Computed values

PBEsol gives GaAlBSb3 [C2221] a conduction-band effective mass of 0.28 m0.
r2SCAN predicts that HgNa2S2 [I4/mmm] has a conduction-band effective mass of 0.38 m0.
r2SCAN+rVV10 gives Cd2Si2P3Sb [C2] a conduction-band effective mass of 0.25 m0.
PBEsol predicts that LaMoN3 [Pmc21] (remark: doubtful: it relaxed to a cell whose proportions differ from the given one's by over 8%) has a conduction-band effective mass of 0.40 m0.
HLE17 gives Cd2I6Mn [P-31m] a conduction-band effective mass of 1.54 m0.
PBEsol gives CdPb2S3 [Immm] (remark: doubtful) a conduction-band effective mass of 0.19 m0.
HSE06 gives In2Al3As3Sb2 [R3m] (remark: doubtful: the gap is so narrow that the bands may be inverted) a conduction-band effective mass of 0.07 m0.
PBEsol gives Ba2Ga2O5 [Imma] a conduction-band effective mass of 0.21 m0.
PBEsol gives magnesium selenate [Pmn21] a conduction-band effective mass of 0.48 m0.
WC gives GeMgO4Zn [Imma] a conduction-band effective mass of 0.26 m0.
PBEsol gives AtBr3Cl3Fr3I2 [Cm] a conduction-band effective mass of 0.64 m0.
rSCAN predicts that CdMgTe5Zn3 [Imm2] has a conduction-band effective mass of 0.12 m0.
r2SCAN predicts that In4P2AsSb [I-42m] has a conduction-band effective mass of 0.03 m0.
r2SCAN gives BaSrIn4O8 [Pm] a conduction-band effective mass of 0.32 m0.
TM gives Ag2Cl6PbSn [R3] (remark: doubtful: it relaxed to a cell whose proportions differ from the given one's by over 8%) a conduction-band effective mass of 1.08 m0.
GLLB-SC predicts that Ba3GeSe5 [I4/mcm] has a conduction-band effective mass of 0.60 m0.